Simulation summary

Calculations on tetragonal WO2 (tungsten dioxide) in No. 141 with r2SCAN yield a density of states N(E) averaged over approximately EF ± 0.2 eV of 0.276 states/eV per atom and an E − E_rutile of 137.1 meV/atom.